chalcopyrite CdSiAs₂
functional: QSGW with the vertex
fundamental gap from vertex-corrected quasiparticle self-consistent GW: 1.56 eV
smallest direct gap in vertex-corrected quasiparticle self-consistent GW: 1.56 eV
measured: band gap = 1.55 eV (chalcopyrite)